Calculated properties

hydroxylated α-cristobalite SiO₂(101) (4.9 OH/nm², single silanols), etch step (*CH2)(*O)2SiF + HF(g) → (*CH2)(*O)SiF2 + *OH (HF breaking the Si-O back bond; CH2 in place of one of the site's O neighbours), A_cell = 1.63 nm² by HSE06-D3(BJ)//r2SCAN+rVV10 with a CCSD(T) cluster correction (remark: r2SCAN+rVV10 missed its lab check on barriers) -> Ea (from the adsorbed state) 1.82 eV, ΔETS vs. isolated reactants 1.15 eV, backward activation energy Ea,b 0.92 eV
clean Si(001)-2×1 with its outermost two layers replaced by Ge, reaction SiH4(g) → SiH3* + H* (dissociative adsorption) at the two atoms of one dimer (bare Ge and bare Ge), in-plane supercell area 2.36 nm² by rev-vdW-DF2//r2SCAN+rVV10 (remark: r2SCAN+rVV10 missed its lab check on barriers) -> Ea from the adsorbed state 0.76 eV, energy of the transition state above the separated reactants 0.48 eV, ΔE‡_rev 1.64 eV, energetic span δE, max(Ej − Ei) with state j after state i 0.76 eV
(2×1)-reconstructed Si(100) with each dimer capped by one OH and one H (OH groups all on the same side of the row), reaction Si-H* + SiMe3(NMe2) → Si-SiMe3* + HNMe2 (SiMe3(NMe2) = (dimethylamino)trimethylsilane), in-plane cell area 1.18 nm² by r2SCAN+rVV10 (remark: this method missed its lab check on barriers) -> activation barrier relative to the adsorbed state 1.50 eV, saddle-point energy relative to the isolated reactants 0.68 eV
β-Si3N4(0001) with 6.0 NH2 and 6.0 NH per nm², reaction N-H* + Ta(NMe2)5 → N-Ta(NMe2)4* + HNMe2 (first ligand exchange), 1.50 nm² cell by r2SCAN+rVV10 (remark: this method missed its lab check on barriers) -> Ea from the adsorbed state 1.54 eV, energy of the transition state above the separated reactants 0.81 eV, energy barrier of the reverse surface reaction, from adsorbed products 0.48 eV
otherwise clean Si₀.₇₅Ge₀.₂₅(001)-(2×1) strained to the Si lattice constant (−1.0%), reaction H* + H* → H2(g) (recombinative desorption) at neighbouring atoms of two dimers in one row (Si-H and Si-H), in-plane supercell area 2.36 nm² by HSE06-D3(BJ)//r2SCAN+rVV10 (remark: r2SCAN+rVV10 missed its lab check on barriers; one random arrangement of the alloy) -> forward activation energy 1.90 eV, energy barrier of the reverse surface reaction, from adsorbed products 0.32 eV
Mo(110) with its terrace covered by 3.6 Cl per nm², etch step *MoCl2 + *Cl → MoCl3(g) (the Mo is an adatom, and takes Cl from the terrace), 1.12 nm² slab cell by r2SCAN+rVV10 (remark: not checked against measurements; a higher saddle may lie on the way; other bonds change too) -> barrier height 1.21 eV, transition-state energy relative to the adsorbed products 0.11 eV
Cu₂O(100) with 5.6×10¹⁴ cm⁻² bridging OH (copper native oxide model), reaction C2H5O* + H2 → EtOH + H* at a full inhibitor layer of ethanol (bound by EtOH + OH* → C2H5O* + H2O; 5.6 per nm²), in-plane cell area 1.43 nm² by optB88-vdW//r2SCAN+rVV10 (remark: r2SCAN+rVV10 missed its lab check on layers' densities and losses) -> activation barrier relative to the adsorbed state 1.26 eV, saddle-point energy relative to the isolated reactants 1.20 eV, net reaction energy with reactants and products at infinite separation 0.46 eV
otherwise H-covered 4H-SiC(000-1) with bilayer steps, reaction NH3(g) → NH2* + H* (dissociative adsorption) at two neighbouring atoms of a step's edge (bare Si and bare Si), 2.62 nm² cell by ωB97M-V//r2SCAN+rVV10 (remark: r2SCAN+rVV10 missed its lab check on barriers; a spin crossing wasn't calculated) -> Ea from the adsorbed state 0.08 eV, ΔE‡_rev 2.53 eV